We ran r2SCAN+U on MnFeAsO6 [P-421m] and found that its energy above competing phases is 24 meV/atom.

When Mn11Fe8CoB19 [P1] is calculated with r²SCAN, the energy above competing phases is 37 meV/atom and the states at Fermi level is 0.39 per eV per atom.

We ran r2SCAN+D4 on NHCl4 [P-1] and found that its energy above competing phases is 309 meV/atom.

We ran r²SCAN on SrLaTiO4 [C2/m] and found that its energy above competing phases is 25 meV/atom.

We ran r²SCAN on ThMnNi4 [Cmmm] and found that its energy above competing phases is -16 meV/atom and its states at Fermi level is 0.48 per eV per atom.

When Mn2VCl6 [R-3] is calculated with GGA-PBE, the energy above competing phases is -6 meV/atom.

We ran r2SCAN+rVV10 on AcICl3 [P21] and found that its energy above competing phases is 41 meV/atom.

When NaMnF4 [P2/c] is calculated with r²SCAN, the energy above competing phases is 16 meV/atom.